the aqueous cleavage of the Si-N bond of Si(OH)3-NH2 (a cluster model of silicon nitride) by acid hydrolysis with H3O⁺, 6 further explicit waters, etchant at 1 mol/L, associative path
functional: PBE0-D3(BJ)/SMD//B3LYP-D4
remark: this method missed its lab check; the change with temperature is unreliable; ωB97M-V's Si-N barriers are far below those from measured etch rates
log10 of the Eyring rate per bond in s⁻¹ (80 °C, 1 mol/L of etchant): 8.4
log10 of the Eyring rate per bond in s⁻¹ (160 °C, 1 mol/L of etchant): 8.4